formula, symmetry, system, functional, remark, ionisation energy [eV], expt.
thallium pyrovanadate, P-3m1, "(10-10) surface plane, 15.8 Å thick film", HSE03, -, 6.14, -
MoS6W2, -, freestanding sheet, PBEsol, -, 5.82, -
scheelite-type thorium germanate, -, "(001) surface plane, 14.3 Å thick film", r²SCAN, -, 7.04, -
antimony telluride, Pnma, "freestanding sheet, 1-layer slab", HSEsol, -, 5.20, -
4H-silicon carbide, -, "(10-10) surface plane, 8.0 Å film with H-terminated surfaces", PBE, -, 5.02, -
ordered SnS1.5Se0.5, Cm, "freestanding sheet, 2 layers thick", r2SCAN+D3(BJ), doubtful, 6.45, -
Cs2I6Pd, I4/mmm, "(100) surface plane, 4.4 Å thick film", r²SCAN, -, 5.98, -
ordered AlTe0.5Se0.5, -, "neutral antisite tellurium on the selenium sublattice in a sheet, 36-atom host supercell", PBEsol, doubtful, 5.20, -
ordered Mg0.5Cd0.5Se, P63mc, "(10-10) surface plane, 3.7 Å thick film", HSE06@PBE, -, 6.45, -
perovskite magnesium metagermanate, -, "(100) surface plane, 5.1 Å thick film", HSE06@PBE, -, 7.55, -
As2Ga3Sb, Imm2, "(100) surface plane, 6.2 Å thick film", PBE, -, 4.74, -
Cd4IBr5Cl2, -, sheet, LDA, doubtful, 6.85, -
In2AlAs3, Imm2, "(100) surface, 6.3 Å film", PBEsol, -, 5.08, -
rutile-type ZrO2, P42/mnm, "(100) surface, 9.8 Å film", PBEsol, -, 7.57, -
ordered In0.5Al0.5Sb, P3m1, "(11-20) surface plane, 8.9 Å thick film", r2SCAN+D4, -, 5.11, -
CuAgBr2, R3m, "(11-20) surface, 6.1 Å film", PBEsol, -, 5.54, -
SnSb2Te4, R-3m, "sheet, 1 layer", HSE06, -, 5.04, -
Bi4SSe5, Pm, "sheet, 2 layers", HSE06@PBE, doubtful, 5.75, -
LiNbO3-type lithium tantalate, -, "(11-20) surface plane, 5.2 Å thick film", revPBE, -, 6.02, -
Mo2S6W, -, "neutral sulfur vacancy in a sheet, 36-atom host supercell", PBEsol, -, 5.86, -
C6Ge5Si, P31m, "(10-10) surface plane, 9.5 Å thick film", LDA, -, 4.76, -
BiSbS3, R3m, "sheet, 3 layers", LDA, doubtful, 6.04, -
AlAs2Ga2Sb, Cm, "(010) surface plane, 8.4 Å thick film", r²SCAN, -, 5.18, -
CoOSZn, P3m1, "(11-20) surface plane, 6.9 Å thick film", PBEsol, -, 5.09, -
AgS2Sc, R3m, "(11-20) surface plane, 5.5 Å thick film", PBEsol, -, 5.59, -
CsI3, Pnma, "(001) surface, 10.5 Å film", PW91, -, 6.06, -
α-quartz SiO2, P3221, "(0001) surface, 5.5 Å film", PW91, -, 8.31, SiO2 (amorphous): ionisation energy 9.4 eV
indium nitride, F-43m, "(110) surface plane, 10.7 Å thick film", WC, -, 5.25, -
Ag4O4W, I4/mmm, "(001) surface plane, 7.3 Å thick film", PBE, -, 5.05, -
Ruddlesden-Popper Ba2O4Zr, -, "(001) surface plane, 6.7 Å thick film", HSE06@PBE, -, 4.94, -
TaNbO5, Pmn21, "(100) surface, 3.8 Å film", PBEsol, -, 6.79, -
orthorhombic magnesium silicon nitride, -, "(100) surface plane, 13.3 Å thick film", HSE06@PBE, -, 5.70, -